Computed values

According to rev-vdW-DF2, cyclo[CH(SiH2)CHCHCHCH] adsorbed on Si/Ti-terminated C54-TiSi2(131) (axes a < b < c) (remark: an adsorbate has partly split; some starts fell apart, so it may be short-lived) has a net charge of the adsorbed species by Bader analysis of -1.42 e, a work-function difference between the surface with and without the adsorbate, one adsorbate per 1.11 nm² of -0.32 eV and a highest-frequency harmonic mode of the adsorbate of 3116 cm-1.

At the rev-vdW-DF2 level, ZnCl adsorbed on Rh(111) precovered with 11.9 Zn per nm² (1.01 nm² cell) (remark: the surface itself rearranges) shows a net charge of the adsorbed species by Bader analysis of -0.08 e, a work-function difference between the surface with and without the adsorbate of 0.17 eV and a highest-frequency harmonic mode of the adsorbate of 262 cm-1.